Calculated properties

According to PBEsol on HSE06 geometries, Sn on Si's site next to a vacancy of Si in diamond cubic Si [Fd-3m] (charge +1, spin 1/2, about C2h symmetry, nucleus: Si with 3 Si at 2.35 to 2.39 Å and 1 Sn at 2.87 Å, with the most spin, mean of 2 alike) (remark: sensitive to the k-mesh; the isotropic part lacks core polarization) has an isotropic ²⁹Si hyperfine coupling a of -113 MHz and an axial ²⁹Si hyperfine coupling b (A∥ = a + 2b) of -16.0 MHz.